First-principles data

Zn3MoN4 [I-42m, no. 121] was studied in DFT (PBEsol), where its lowest optical phonon frequency at Γ (imaginary shown as negative) equals 141.7 cm^-1, its ε_∞ (isotropic average) equals 8.051 and its static refractive index n(0) averaged over directions equals 2.837. Al4As3Sb [Pmm2] was studied in DFT (PBEsol), where its atomic volume equals 24.4 Å^3/atom. ordered Cd0.4Zn0.6Te [R3m, no. 160] was studied in DFT (PBEsol), where its elastic stiffness constant C13 equals 28.73 GPa, its elastic stiffness constant C33 equals 86.34 GPa, its elastic stiffness constant C44 equals 15.59 GPa, its Poisson's ratio (Voigt–Reuss–Hill average) equals 0.320, its longitudinal sound velocity v_l (polycrystalline) equals 3.484 km s⁻¹ and its transverse acoustic velocity v_T in polycrystalline form equals 1.792 km s⁻¹. ordered In0.5Ga0.5S [R3m, no. 160] (uniaxially strained by +1% along [0001], zero transverse strain) was studied in rVV10 (remark: without LO-TO splitting), where its top zone-centre optical mode equals 316 cm^-1.